Calculated properties

formula & case & method & remark & result \\
\hline
reaction NiCp(NO)* → Ni(Cp)* + NO* on Si-terminated NiSi2(111) precovered with 5.2 CH3 per nm² & in-plane cell area 1.15 nm² & RPBE//rev-vdW-DF2 & the reactant is unbound in this method, so this means little & activation barrier from the adsorbed reactant 0.45 eV \\
reaction Hf(NH3)CpCl* → Hf(HCl)(NH2)(Cp)* on Hf/N-terminated HfN(100) & - & RPBE//rev-vdW-DF2 & only an estimate, as no saddle converged; a reactant or product has no intact minimum & activation barrier from the adsorbed reactant 1.89 eV \\
Si$_3$H$_8$(ads) → SiH$_3$SiH$_2$SiH$_2$(ads) + H(ads) on Si-terminated CoSi$_2$(111), PF$_3$-precovered at 1.8 nm⁻² & in-plane cell area 1.12 nm² & r2SCAN+rVV10//rev-vdW-DF2 & the same calculation in rev-vdW-DF2 missed its lab check on clean surfaces' barriers & activation barrier from the adsorbed reactant 0.40 eV; reverse activation barrier from the separately adsorbed products 1.64 eV; energy of the transition state relative to the gas-phase reactant -0.18 eV \\
dissociation of adsorbed HCOOH into adsorbed COOH and H on Mo(110) at an EtCp precoverage of 2.3 nm⁻² & in-plane cell area 1.75 nm² & r2SCAN+rVV10//rev-vdW-DF2 & the same calculation in rev-vdW-DF2 missed its lab check on clean surfaces' barriers; the barrier may be far too high, as the path may not begin at the reactant's lowest pose & activation barrier from the adsorbed reactant 0.34 eV; reverse activation barrier from the separately adsorbed products 0.89 eV \\
splitting of surface-bound Ti(CH$_3$)Cl$_2$ into surface-bound Ti(CH$_3$)Cl and one chlorine adatom on the silicon/titanium-terminated (131) face of C54 TiSi$_2$ (a-axis shortest, c-axis longest) & - & optB88-vdW//rev-vdW-DF2 & the same calculation in rev-vdW-DF2 missed its lab check & activation barrier from the adsorbed reactant 0.83 eV \\
elementary step SiHCl$_3$* → SiCl$_3$* + H* on the Si-terminated (110) surface of Mo$_3$Si at a preadsorbed Si coverage of 8.9 nm⁻² & in-plane cell area 1.35 nm² & optB88-vdW//rev-vdW-DF2 & the same calculation in rev-vdW-DF2 missed its lab check on clean surfaces' barriers & activation barrier from the adsorbed reactant 0.50 eV; energy of the transition state relative to the gas-phase reactant -0.10 eV \\
RuH$_2$(PF$_3$)* → RuH(PF$_3$)* + H* on Al/Ru-terminated RuAl(110) & - & rev-vdW-DF2 & this method missed its lab check; a ligand is bound by another atom than usual & activation barrier from the adsorbed reactant 0.12 eV \\
elementary step CH$_3$NH$_2$* + * → CH$_3$* + NH$_2$* on Al-terminated Ni$_2$Al$_3$(10$\bar{1}$1) & - & rev-vdW-DF2 & this method missed its lab check & activation barrier from the adsorbed reactant 1.70 eV; energy of the transition state relative to the gas-phase reactant 0.39 eV \\
CH$_3$OH(a) → CH$_2$OH(a) + H(a) on Rh(111) precovered with 1.3 hexafluoroacetylacetonato ligands/nm² & 1.57 nm² cell, hfac: hexafluoroacetylacetonate & rev-vdW-DF2 & this method missed its lab check on clean surfaces' barriers & activation barrier from the adsorbed reactant 0.78 eV; reverse activation barrier from the separately adsorbed products 0.73 eV \\
reaction Ru(PhEt)(chd)* → Ru(chd)* + PhEt* on Ru(10-15) precovered with 1.2 PhEt per nm² & 1.69 nm² cell, PhEt: ethylbenzene, chd: 1,3-cyclohexadiene & rev-vdW-DF2 & this method missed its lab check on clean surfaces' barriers; an adsorbate's ring lies on the surface, and has nearly left its metal; the saddle has no imaginary mode on a rigid slab & activation barrier from the adsorbed reactant 0.55 eV \\
elementary step Ni(CO)$_4$* → Ni(CO)$_3$* + CO* over the Ni/Si termination of NiSi(111) after deposition of 7.8 Ni atoms per nm² & in-plane cell area 1.16 nm² & RPBE//rev-vdW-DF2 & an adsorbed state may be short-lived; it may split as it lands; the saddle is mainly another motion than the bond's breaking & activation barrier from the adsorbed reactant 0.07 eV \\
reaction Zr(C$_2$H$_4$)Br$_3$* → ZrBr$_3$* + C$_2$H$_4$* on Al-terminated D0₂₃-ZrAl$_3$(110) & - & rev-vdW-DF2 & this method missed its lab check & activation barrier from the adsorbed reactant 0.88 eV \\
O transfer from adsorbed cyclo[CH(O)CH$_2$CH$_2$CHCHCH$_2$CH$_2$CH] to the Ir(100) surface to form adsorbed cod & cod: 1,5-cyclooctadiene & r2SCAN+rVV10//rev-vdW-DF2 & the same calculation in rev-vdW-DF2 missed its lab check & activation barrier from the adsorbed reactant 0.92 eV \\
dissociation of adsorbed CH$_3$C(CH$_3$)N into CH$_3$C(CH$_2$)N* and H* on Al-terminated NiAl(100) & - & rev-vdW-DF2 & this method missed its lab check & activation barrier from the adsorbed reactant 0.91 eV \\
TaI$_5$(ads) → TaI$_4$(ads) + I(ads) on Al-terminated Al$_3$Ta(110), C$_2$H$_5$-precovered at 5.0 nm⁻² & in-plane cell area 1.4 nm² & RPBE//rev-vdW-DF2 & the layer rearranges into a higher form than its reference, and a lower one may exist; the reactant is unbound in this method, so this means little & activation barrier from the adsorbed reactant 0.99 eV \\
the reaction Mo((CH3)3CN)2(N(CH3)2)2* → Mo((CH3)3CN)2(CH3NCH2)(N(CH3)2)* + H* on Si-terminated Mo5Si3(110) & - & r2SCAN+rVV10//rev-vdW-DF2 & the same calculation in rev-vdW-DF2 missed its lab check & activation barrier from the adsorbed reactant 1.12 eV; energy of the transition state relative to the gas-phase reactant -1.49 eV \\